{"compound": "Sr4AsP2", "space_group": "I-42d", "method": "r2SCAN+rVV10", "plasma frequency ωp [eV]": 1.69, "vF,rms [×10⁵ m/s]": 1.78, "interconnect figure of merit ρλ [×10⁻¹⁶ Ω m²]": 34.6, "lowest free-carrier plasma energy [eV]": 1.68, "ωp,max [eV]": 1.69, "figure of merit ρλ along the optimal transport axis [×10⁻¹⁶ Ω m²]": 34.4}
{"compound": "ZrCl2", "space_group": "P-1", "method": "r2SCAN+rVV10", "VB1–VB2 splitting in the spin channel of the VBM [eV]": 0.02}
{"compound": "Tb(OH)2Br", "space_group": "P2_1/m", "method": "r2SCAN+rVV10", "atomic volume [A^3/atom]": 12.5}
{"compound": "K3NdAc2Se6", "space_group": "C2/m", "method": "r2SCAN+rVV10", "formation enthalpy [eV atom⁻¹]": -2.07}
{"compound": "CrMn2Zn", "space_group": "Fm-3m", "method": "r2SCAN", "plasma frequency ωp [eV]": 4.73, "vF,rms [×10⁵ m/s]": 5.15, "interconnect figure of merit ρλ [×10⁻¹⁶ Ω m²]": 13.3, "transport spin polarisation [%]": 83}
{"compound": "Sr3Cu2Fe2O5S2", "space_group": "I4/mmm", "method": "r2SCAN", "CBM effective mass [mₑ]": 21.00}
{"compound": "BiRhGeO6", "space_group": "P-31c", "method": "r2SCAN", "magnetic moment per atom [μ_B/atom]": 0.00}
{"compound": "BaAg2PuCl8", "space_group": "P-1", "method": "r2SCAN+rVV10", "calculated VBM–CBM gap [eV]": 0.31}
{"compound": "C13H9ClF5N", "space_group": "Pc", "method": "r2SCAN+rVV10", "⟨q_Bader⟩(C) [e]": 0.28, "⟨q_Bader⟩(H) [e]": 0.18, "⟨q_Bader⟩(N) [e]": -1.15, "⟨q_Bader⟩(Cl) [e]": -0.75, "⟨q_Bader⟩(F) [e]": -0.68}
{"compound": "Pb3(SeO3)2I2", "space_group": "C2/c", "method": "r2SCAN shifted to the HSE06 gap", "lowest photon energy with direct absorption coefficient α_dir ≥ 1 μm⁻¹ [eV]": 3.79, "calculated absorption onset relative to the band gap [eV]": 0.12, "lowest photon energy with direct absorption coefficient α_dir ≥ 10 μm⁻¹ [eV]": 4.02, "optical absorption coefficient for vertical transitions at a wavelength of 589 nm [per μm]": 0.00, "photovoltaic efficiency limit of a 0.5 μm film from direct optical transitions [%]": 0.4}
{"compound": "NdPtSb", "space_group": "P6_3mc", "method": "r2SCAN", "worst-axis ρ0λ [×10⁻¹⁶ Ω m²]": 81.9}
{"compound": "C5H6N3Br", "space_group": "P-1", "method": "r2SCAN+rVV10", "band gap pressure coefficient [meV/GPa]": -157, "calculated band gap volume deformation potential [eV]": 1.52, "calculated aV (lowest direct gap) [eV]": 1.11, "hydrostatic bulk modulus [GPa]": 9.7}